First-principles data

| crystal | symmetry | system | functional | remark | result |
|---|---|---|---|---|---|
| titanium nitride Ti2N | P42/mnm, #136 | chromium impurity atoms dissolved, rich limits set by the pure elements or spontaneous vacancies, ignoring other compounds | optB86b-vdW on r2SCAN geometries | the same calculation in r2SCAN missed its lab check | activation energy for Ti-vacancy-mediated diffusion at equilibrium under Ti-rich conditions, referenced to the most stable site 6.29 eV; equilibrium activation energy for diffusion by the Ti vacancy mechanism, relative to its most stable site (N-rich limit) 4.12 eV |
| intermetallic RuTi | Pm-3m, #221 | yttrium impurity atoms dissolved, rich limits set by the pure elements or spontaneous vacancies, ignoring other compounds | optB86b-vdW on r2SCAN geometries | the same calculation in r2SCAN missed its lab check; this route is in doubt | equilibrium activation energy for diffusion by the Ti vacancy mechanism, relative to its most stable site (Ru-rich limit) 4.31 eV; activation energy for Ti-vacancy-mediated diffusion at equilibrium under Ti-rich conditions, referenced to the most stable site 5.84 eV |
| TiSi | Pnma | dissolved Cu, rich limits set by the pure elements or spontaneous vacancies, ignoring other compounds | DFT (r2SCAN) | this method missed its lab check | activation energy for Ti-vacancy-mediated diffusion at equilibrium under Ti-rich conditions, referenced to the most stable site 9.72 eV; equilibrium activation energy for diffusion by the Ti vacancy mechanism, relative to its most stable site (Si-rich limit) 4.89 eV |
| titanium silicide Ti5Si3 | P63/mcm, #193 | rhodium impurity atoms dissolved, rich limits set by the pure elements or spontaneous vacancies, ignoring other compounds | optB86b-vdW on r2SCAN geometries | the same calculation in r2SCAN missed its lab check | activation energy for Ti-vacancy-mediated diffusion at equilibrium under Ti-rich conditions, referenced to the most stable site 6.23 eV; equilibrium activation energy for diffusion by the Ti vacancy mechanism, relative to its most stable site (Si-rich limit) 4.03 eV |
| titanium silicide TiSi2 | Cmcm, #63 | chromium impurity atoms dissolved, rich limits set by the pure elements or spontaneous vacancies, ignoring other compounds | PBEsol on r2SCAN geometries | the same calculation in r2SCAN missed its lab check; this route is in doubt | activation energy for Ti-vacancy-mediated diffusion at equilibrium under Ti-rich conditions, referenced to the most stable site 9.01 eV; equilibrium activation energy for diffusion by the Ti vacancy mechanism, relative to its most stable site (Si-rich limit) 5.44 eV |
| TiN | Fm-3m | dissolved Y, rich limits set by the pure elements or spontaneous vacancies, ignoring other compounds | optB86b-vdW on r2SCAN geometries | the same calculation in r2SCAN missed its lab check | activation energy for Ti-vacancy-mediated diffusion at equilibrium under Ti-rich conditions, referenced to the most stable site 6.08 eV; equilibrium activation energy for diffusion by the Ti vacancy mechanism, relative to its most stable site (N-rich limit) 3.57 eV |